Calculated properties

[transition-state theory on optB88-vdW//r2SCAN+rVV10 (no better than guessing on published processes)] pristine TiN(100) compared to amorphous Si3N4 bearing NH2 (4.3 nm⁻²) and NH (4.3 nm⁻²), initial uptake of bis(ethylcyclopentadienyl)ruthenium after the inhibitor isopropanol (100 Pa; a layer with a one-molecule gap in each cell wherever it stays), under 10 Pa of precursor (remark: r2SCAN+rVV10 missed its lab check on sticking probabilities; first steps on ideal surfaces, not a film's selectivity; one patch of a glass that a learned potential made; the slab has a lower form; this approach missed its lab check on selectivity; uptake on Si3N4 is rough; uptake on TiN(100) is rough): log10(rate on TiN(100) / rate on Si3N4) at 150 °C = 1.3, log10(rate on TiN(100) / rate on Si3N4) at 250 °C = 1.2, log10(rate on TiN(100) / rate on Si3N4) at 350 °C = 1.1